First-principles data

## Ti5Te4 [I4/m, No. 87], Co replacing Ti (CoTi) (12-fold site), with 10% cobalt
GGA-PBEsol results
remark: doubtful: the cells may differ in a second way, such as a distortion that only some of them made, so their differences needn't come from the stated change
spin polarisation near the Fermi level: -8.60 %
net spin moment of the cell: 1.479 μB
largest spin moment on one atom: 1.287 μB

## Zn3Al2Sn3N8 [Pm]
HSE06 hybrid DFT results
density of states within about 0.4 eV of the Fermi level: 0.065 states/eV per atom